Calculated properties

The reaction Hf-O + HBr → Hf-Br + H-O of one molecule with one Hf-O bond in non-crystalline HfSiO4 (clean site, no molecule yet, reactive Hf–O bond of 1.95 Å, one chosen for a low product, attacked Hf bound to 6 O, leaving O bound to 2 Hf, angle 107° to the bond) was studied in r2SCAN+rVV10 (remark: a learned potential made the glass), where its Bader charge on the attacked Hf atom equals 2.58 e and its q_Bader(leaving O) equals -1.21 e.
The reaction Hf-N + H2 → Hf-H + H-N of one molecule with one Hf-N bond in non-crystalline Hf2Si2O5N2 (after the molecule has cleaved one typical 2.41 Å bond between the attacked Hf center with 5 O and 3 N ligands and a leaving N connected to 2 Si and 2 Hf at 90, 97 and 129 degrees to that bond) was studied in r2SCAN+rVV10 (remark: a learned potential made the glass; other bonds change too; the attacked bond doesn't fully break; the search may have missed a lower form; the product is barely a minimum), where its Bader charge on the attacked Hf atom equals 2.52 e, its q_Bader(leaving N) equals -2.01 e, its net Bader charge on the reacting molecule's attacking H equals -0.48 e and its atoms-in-molecules (AIM) net charge of the transferred hydrogen equals 0.35 e.
Within r2SCAN+rVV10, the reaction Hf-O + NH3 → Hf-NH2 + H-O of one molecule with one Hf-O bond in non-crystalline La2Hf2O7 (in the product, for one typical 2.02 Å Hf–O bond, with the attacked Hf bonded to 6 O and the leaving O to 2 Hf and 1 La at 104° and 138° to the bond) (remark: a learned potential made the glass; other bonds change too; the attacked bond doesn't fully break) is found to have a Bader charge on the attacked Hf atom of 2.60 e, a q_Bader(leaving O) of -1.37 e, an AIM charge on the nitrogen atom from the reactant molecule of -1.39 e and an atoms-in-molecules (AIM) net charge of the transferred hydrogen of 0.64 e.
The reaction Hf-O + NH3 → Hf-NH2 + H-O of one molecule with one Hf-O bond in non-crystalline HfAl2O5 (at one 1.95 Å bond picked for a low transition state, with the attacked Hf bonded to 6 O, and the leaving O to 1 Al and 1 Hf at an angle of 161° to the bond, with the molecule beside it, before it reacts) was studied in r2SCAN+rVV10 (remark: a learned potential made the glass; other bonds change too), where its Bader charge on the attacked Hf atom equals 2.59 e, its q_Bader(leaving O) equals -1.42 e, its AIM charge on the nitrogen atom from the reactant molecule equals -1.56 e and its atoms-in-molecules (AIM) net charge of the transferred hydrogen equals 0.54 e.